DFT results

| Formula | Method | Remark | Result |
|---|---|---|---|
| CH2CH* → CH2* + CH* step on the Si-terminated PtSi(011) surface, indexed with b < a < c | rev-vdW-DF2 | this method missed its lab check | activation barrier from the adsorbed reactant 2.11 eV |
| gas-phase reaction IrF6 + NH3 → IrF5(NH2) + HF | CCSD(T)//PBE0-D3(BJ) | not checked against measurements; a ground state's spin is unsure; the program warned about an electronic state | reaction enthalpy at 298 K -80.9 kJ/mol |